First-principles data

formula	system	functional	remark	infrared intensity (per cell, field normal to the surface) [km/mol]
amorphous SiO$_{2}$ slab bearing 4.1 OH per square nanometer of surface	band of the rock of CH3 bonded to C (mixed with the twist of CH2 bonded to C and Si; wag of CH2 bonded to C and Si; the higher in wavenumber of 2 such; one mode per cell) at the reacting site before the step O-H* + O-Si(nPr)Cl2* → (O)2Si(nPr)Cl* + HCl (earlier: Si(nPr)Cl3 binds at O-H and loses Cl as HCl), 1.5 nm² cell	r2SCAN+rVV10	not checked against measurements; one small patch, and a learned potential made the glass	0.0
hydroxyl-terminated hexagonal La$_{2}$O$_{3}$(0001) with a surface OH density of 10.0 nm⁻²	band of the O-H stretch of OH bonded to three La (7 modes per cell), 1.2 nm² cell	rev-vdW-DF2	not checked against measurements; one of several forms of this termination	40
amorphous HfO2 with 6.7 OH per nm²	band of the O-H stretch of weakly hydrogen-bonded OH bonded to two Hf (the lower in wavenumber of 2 such; one mode per cell) at the reacting site before the step O-H* + O-HfCl3* → (O)2HfCl2* + HCl (earlier: HfCl4 binds at O-H and loses Cl as HCl), 1.2 nm² cell	r2SCAN+rVV10	not checked against measurements; one small patch, and a learned potential made the glass	71
pristine Rh(111)	band of the symmetric C-H stretch of CH3 bonded to three Rh (one mode per cell) at the reacting site after the step InMe3 → InMe2* + Me*, 1.0 nm² cell	rev-vdW-DF2	not checked against measurements; the product may have lower forms	0.0